First-principles data

[DFT-r2SCAN] Zn3PbSe3Te in #156: directionally averaged hole effective mass (harmonic mean) = 0.376 m₀
[DFT-r2SCAN] AlInBSb3 in #31: directionally averaged hole effective mass (harmonic mean) = 0.085 m₀
[rev-vdW-DF2] SiC2O4 in C2/c: directionally averaged hole effective mass (harmonic mean) = 3.163 m₀
[DFT-PBEsol] Hg2Mg3ZnS4Se2 in Pm: directionally averaged hole effective mass (harmonic mean) = 0.242 m₀, highest Γ-point phonon frequency of the simulation cell = 336.5 cm⁻¹, mixing enthalpy with respect to R3m HgZn2S2Se and R3m HgMg2S2Se = 5.308 meV atom⁻¹
[DFT-PBEsol] Cd4MgTeS4 in #44: directionally averaged hole effective mass (harmonic mean) = 0.366 m₀, highest Γ-point phonon frequency of the simulation cell = 351.2 cm⁻¹, mixing enthalpy with respect to Imm2 MgCd4Te5 and Imm2 MgCd4S5 = 35.73 meV atom⁻¹
[HISS] MgCuAgSiSe4 in I-4: directionally averaged hole effective mass (harmonic mean) = 0.457 m₀, arithmetic mean of the Voigt and Reuss shear moduli = 21.64 GPa, modulus of elasticity (Hill average) = 57.88 GPa, highest Γ-point phonon frequency of the simulation cell = 434.0 cm⁻¹, mixing enthalpy with respect to I-42m MgCu2SiSe4 and I-42m MgAg2SiSe4 = 4.748 meV atom⁻¹, Poisson's ratio (Voigt–Reuss–Hill average) = 0.337
[DFT-r2SCAN] La3Si2N3O4 in I-4m2: directionally averaged hole effective mass (harmonic mean) = 1.063 m₀
[DFT-PBEsol] Ti2Sr3GeO9 in #164 (remark: doubtful): directionally averaged hole effective mass (harmonic mean) = 1.076 m₀
[DFT-r2SCAN] AlGeP in #156: directionally averaged hole effective mass (harmonic mean) = 0.181 m₀
[SOGGA] Zn2NaKP2 in #164: directionally averaged hole effective mass (harmonic mean) = 0.203 m₀, arithmetic mean of the Voigt and Reuss shear moduli = 30.92 GPa, modulus of elasticity (Hill average) = 75.15 GPa, elastic stiffness constant C11 = 142.4 GPa, elastic stiffness constant C12 = 42.82 GPa
[PBEsol+D3(BJ)] CdZnSb4 in #7: directionally averaged hole effective mass (harmonic mean) = 0.317 m₀
[MGGAC] Al4InP2Sb3 in #160: directionally averaged hole effective mass (harmonic mean) = 0.291 m₀